formula, symmetry, system, functional, result
K2SnGeCl6, "Pm, #6", under biaxial strain of -1.5% in the (100) plane, LAK, "energy relative to the unstrained cell 1.335 meV/atom; mean in-plane stress, positive in tension -0.394 GPa"
tetragonal SnO, -, -, PBEsol+D3, density of states within about 0.2 eV of the Fermi level 0.077 states/eV per atom